First-principles data

* isolated TiO2(110) slab of 3 cation planes built from the α-PbO2-like Pbcn phase, orientation given in the axes of a 4.5 × 5.5 × 4.9 Å cell, both faces clean: r²SCAN+rVV10 (remark: not checked against measurements; these methods wrongly put other TiO2 phases below rutile) E − E_bulk(rutile, P42/mnm) 461.9 meV per cation, bulk energy difference ΔE (parent crystal minus P42/mnm rutile) -26.6 meV per cation